First-principles data

| Formula | Space group | Case | Method | Remark | Result |
|---|---|---|---|---|---|
| Ti3GeO7 | P21/m | - | r2SCAN+U | - | atomic volume 11.8 A^3/atom |
| FeRuO4 | I41md | at 300 K | r2SCAN+U | - | third- to second-order force ratio F_3/F_2 in percent at classical thermal displacements 15; percentage contribution of four-phonon processes to the scattering of heat-carrying phonons 4; percentage contribution of tunneling to thermal conductivity 3 |
| Gd3Y13O24 | C2 | - | r2SCAN | without LO-TO splitting | highest Γ-point phonon frequency 588 cm-1 |
| Tb3Au3Sb4 | I-43d | temperature: 300 K | r2SCAN | - | lattice thermal conductivity (k_L) 1.3 W/(m·K); isotopically pure lattice thermal conductivity 1.4 W/(m·K); polycrystalline lattice thermal conductivity (100 nm grain size) 0.86 W/(m·K); thermal diffusivity of the lattice 0.80 mm²/s; constant-volume volumetric heat capacity ρc_v 1.67 MJ/(m³ K); anharmonic phonon linewidth as a percentage of phonon frequency (weighted by heat capacity) 1.6 |
| YIr3B2 | P6/mmm | - | r2SCAN | - | directionally averaged linear thermal expansion coefficient α_L at 100 K 5.5 ppm/K; directionally averaged linear thermal expansion coefficient α_L at 200 K 7.7 ppm/K; directionally averaged linear thermal expansion coefficient α_L at 300 K 8.8 ppm/K; directionally averaged linear thermal expansion coefficient α_L at 400 K 9.3 ppm/K; directionally averaged linear thermal expansion coefficient α_L at 500 K 9.5 ppm/K; directionally averaged linear thermal expansion coefficient α_L at 700 K 9.8 ppm/K |
| Rb2Pd3S4 | Fddd | - | r2SCAN | - | maximum phonon wavenumber 356 cm-1; mean vibrational frequency 174 cm-1; Debye characteristic temperature from the first moment of the phonon spectrum 334 K; largest frequency gap in the phonon band structure 43 cm-1; zero-point energy 32.4 meV/atom; constant-volume specific heat capacity at 298 K 0.336 J/(g K) |
| SrAg2SnSe2S2 | C2 | - | r2SCAN+rVV10 | - | constant-volume specific heat capacity at 298 K 0.295 J/(g K) |
| AgCuAl2Te4 | I-42m | - | r2SCAN+rVV10 and r2SCAN | - | conduction-band Fröhlich electron–phonon coupling constant 0.166; polaronic binding energy of a conduction electron 5.6 meV; electron polaron effective mass 0.15 m_e; Fröhlich α (holes) 0.302; h⁺ polaron binding energy 10 meV; polaronic hole mass 0.50 m_e |